According to DFT-r2SCAN, a N–Ga defect pair (N_O–Ga_Ge) in rutile germanium(IV) oxide [P4_2/mnm, tetragonal] (charge +4, C1 symmetry, atom: the defect's N, with 2 O as neighbours) has a bond angle θ(O-N-O) of 114 degrees.